Computed values

| Compound | Symmetry | Theory | Result |
|---|---|---|---|
| FePd2Au3 | P-1 | r²SCAN | nearest neighbours (Fe–Fe) 2.67 Å; nearest neighbours (Fe–Pd) 2.69 Å; nearest neighbours (Fe–Au) 2.75 Å; nearest neighbours (Pd–Au) 2.76 Å |
| AuI7 | P-1 | r2SCAN+rVV10 | nearest neighbours (Au–I) 2.64 Å; nearest neighbours (I–I) 2.78 Å |
| orthorhombic Br5CuNaRb2 | Cmc21 | r2SCAN+U+rVV10 | nearest neighbours (Cu–Br) 2.35 Å; nearest neighbours (Na–Br) 2.86 Å; nearest neighbours (Rb–Br) 3.30 Å |
| K4HgBi2 | R-3m | r2SCAN+rVV10 | nearest neighbours (Hg–Bi) 2.74 Å; nearest neighbours (K–Bi) 3.54 Å |
| cubic Cs3TaTe4 | I-43m | r2SCAN+rVV10 | nearest neighbours (Ta–Te) 2.62 Å; nearest neighbours (Cs–Te) 3.71 Å |
| orthorhombic B4Ta3Ti | Pmm2 | r²SCAN | nearest neighbours (B–B) 1.86 Å; nearest neighbours (Ti–B) 2.37 Å; nearest neighbours (Ta–B) 2.38 Å |
| FePdPt4 | P4/mmm | r²SCAN | nearest neighbours (Fe–Pt) 2.66 Å; nearest neighbours (Pd–Pd) 2.74 Å; nearest neighbours (Pt–Pt) 2.74 Å |
| Sr3Mg2Cu2P4 | P-3m1 | r²SCAN | nearest neighbours (Cu–P) 2.42 Å; nearest neighbours (Mg–P) 2.54 Å; nearest neighbours (Sr–P) 3.11 Å |
| monoclinic C9H7AgN2 | P21 | r2SCAN+rVV10 | nearest neighbours (C–H) 1.08 Å; nearest neighbours (C–N) 1.35 Å; nearest neighbours (C–C) 1.37 Å; nearest neighbours (Ag–N) 2.08 Å |
| BiRhSe | P21/c | r²SCAN | nearest neighbours (Rh–Se) 2.52 Å; nearest neighbours (Bi–Rh) 2.68 Å |
| triclinic C10H11Cl2N3Pd | P-1 | r2SCAN+rVV10 | nearest neighbours (C–H) 1.08 Å; nearest neighbours (C–N) 1.34 Å; nearest neighbours (Pd–C) 1.95 Å; nearest neighbours (Pd–Cl) 2.33 Å |
| tetragonal AgLa6Pd | I4/mmm | r²SCAN | nearest neighbours (La–Ag) 3.24 Å; nearest neighbours (La–Pd) 3.24 Å; nearest neighbours (La–La) 3.62 Å |
| trigonal B2O6Rb3Y | P-3m1 | r²SCAN | nearest neighbours (B–O) 1.39 Å; nearest neighbours (Y–O) 2.28 Å; nearest neighbours (Rb–O) 2.85 Å |
| hexagonal C2InNb4Se | P-6m2 | r²SCAN | nearest neighbours (Nb–C) 2.19 Å; nearest neighbours (Nb–Se) 2.71 Å; nearest neighbours (Nb–In) 3.04 Å |
| orthorhombic GeIn2La5 | Pbam | r²SCAN | nearest neighbours (La–Ge) 3.09 Å; nearest neighbours (La–La) 3.10 Å; nearest neighbours (La–In) 3.33 Å |
| monoclinic AuLa3ORh | P21/m | r²SCAN | nearest neighbours (La–O) 2.38 Å; nearest neighbours (La–Rh) 2.84 Å; nearest neighbours (La–Au) 3.16 Å |
| triclinic C3H4N9O3Rb | P-1 | r2SCAN+rVV10 | nearest neighbours (Rb–O) 2.88 Å |
| hexagonal BSnTa2 | P63/mmc | r²SCAN | nearest neighbours (Ta–B) 2.24 Å; nearest neighbours (Ta–Sn) 2.96 Å |
| tetragonal At4CuIn | I-4 | r2SCAN+rVV10 | nearest neighbours (Cu–At) 2.68 Å; nearest neighbours (In–At) 2.85 Å |
| monoclinic HgI4NaRb | P21/m | r2SCAN+rVV10 | nearest neighbours (Hg–I) 2.76 Å; nearest neighbours (Na–I) 3.11 Å; nearest neighbours (Rb–I) 3.56 Å |
| monoclinic Br9Nb3Tl2 | C2/m | r2SCAN+rVV10 | nearest neighbours (Nb–Br) 2.60 Å; nearest neighbours (Tl–Br) 3.18 Å |
| triclinic C7H10CuO10 | P-1 | r2SCAN+rVV10 | nearest neighbours (H–O) 0.97 Å; nearest neighbours (H–C) 1.08 Å; nearest neighbours (C–O) 1.23 Å; nearest neighbours (Cu–O) 1.89 Å |
| tetragonal Pd6PtZn | P4/mmm | r²SCAN | nearest neighbours (Pd–Pd) 2.72 Å; nearest neighbours (Pd–Zn) 2.74 Å; nearest neighbours (Pd–Pt) 2.75 Å |
| triclinic C6Ca3F2MnNa6O18 | P1 | r2SCAN+U | nearest neighbours (C–O) 1.27 Å; nearest neighbours (Mn–O) 2.10 Å; nearest neighbours (Ca–F) 2.21 Å; nearest neighbours (Na–F) 2.29 Å; nearest neighbours (Na–O) 2.31 Å; nearest neighbours (Ca–O) 2.32 Å |
| rhombohedral Cl18KLaNb6 | R3 | r2SCAN+rVV10 | nearest neighbours (Nb–Cl) 2.45 Å; nearest neighbours (La–Cl) 2.77 Å; nearest neighbours (K–Cl) 3.33 Å |
| triclinic C7H16AgB11N4 | P-1 | r2SCAN+rVV10 | nearest neighbours (C–H) 1.08 Å; nearest neighbours (C–N) 1.15 Å; nearest neighbours (B–H) 1.19 Å; nearest neighbours (Ag–H) 2.10 Å |
| BaIrSi | Cmce | r²SCAN | nearest neighbours (Ir–Si) 2.27 Å; nearest neighbours (Ba–Ir) 3.50 Å |
| cubic AlMnNiPt | F-43m | r²SCAN | nearest neighbours (Mn–Ni) 2.59 Å; nearest neighbours (Mn–Pt) 2.59 Å; nearest neighbours (Ni–Al) 2.59 Å |
| cubic Cl6H8N2Tc | Fm-3m | r2SCAN+rVV10 | nearest neighbours (N–H) 1.03 Å; nearest neighbours (Tc–Cl) 2.36 Å |
| orthorhombic Ga3Mg4Pt | Pmm2 | r²SCAN | nearest neighbours (Pt–Ga) 2.52 Å; nearest neighbours (Ga–Ga) 2.60 Å; nearest neighbours (Mg–Pt) 2.70 Å; nearest neighbours (Mg–Ga) 2.77 Å |
| Ti11Rh4Pd9 | Cmmm | r²SCAN | nearest neighbours (Ti–Rh) 2.56 Å; nearest neighbours (Ti–Pd) 2.58 Å; nearest neighbours (Rh–Pd) 2.77 Å; nearest neighbours (Ti–Ti) 2.80 Å |
| tetragonal Cs3F4Rb | I4/mmm | r²SCAN | nearest neighbours (Rb–F) 2.82 Å; nearest neighbours (Cs–F) 2.97 Å |